Task: estimate the LDA result for MoPtZn [P4mm].
Answer: density of states within about 0.2 eV of the Fermi level 0.612 states/eV per atom

Q: What does MS-PBEl give for Pt3YP [#99] (-2% biaxial strain in the (001) plane)?
A: The density of states within about 0.2 eV of the Fermi level is 0.365 states/eV per atom, the energy relative to the unstrained cell is 13.75 meV/atom and the mean in-plane stress, positive in tension is -6.698 GPa.